Calculations on Al_Ge or Al_Si substitutional defect at the C49-TiSi2(010)/Si0.5Ge0.5(001) interface (0.81·10¹⁴ at./cm²) with r2SCAN (remark: a nearly equal site gives another shift; the Fermi level reaches a band edge; an idealized interface; this method failed its lab check) yield a change in electron barrier height upon doping of 0.12 eV. Calculations on TaN(10-10) (P-6m2)/InSe(0001) (R3m) with r²SCAN+rVV10 with HSE06 band edges (remark: this method failed a lab check: a barrier's change between two metals on one substrate) yield an Ec − EF at the interface of 0.89 eV and an EF − Ev at the interface of 0.23 eV. With HSE06, we obtain for lanthanum substituted for germanium or silicon at the interface between SiO2 and the Si0.75Ge0.25(001) substrate (1.66·10¹⁴ at./cm²) (remark: energies inside the insulator are largely the cost of charging the slab; a lone dopant may differ; an idealized interface; this method failed its lab check) a ΔE (substituting for Si in bulk Si0.75Ge0.25, relative to the main interface site) of 1.34 eV, an E(Si site, 1st atomic layer of Si0.75Ge0.25) − E(main interface site) of 0.00 eV and a site preference energy for Si substitution in the interface, measured from the main interface site of 0.21 eV. With r2SCAN, we obtain for largely disordered NiTa on amorphous HfO2 with 4.5 O/nm² between them (remark: a learned potential made the glass; this method failed its lab check) a metal gate effective work function of 4.248 eV.